DFT results

r2SCAN predicts that K3NaSiCN4 [Cm, monoclinic] (remark: doubtful: the cell and its end members may not have kept one structure) has a ΔH_mix relative to K4SiCN4 (C2/m) and Na4SiCN4 (C2/m) of 20.74 meV/atom.